Calculated properties

| crystal | space group | theory | formation energy from the elements [eV/atom] |
|---|---|---|---|
| TiSi2C3 | P63mc | DFT (r2SCAN) | -0.26 |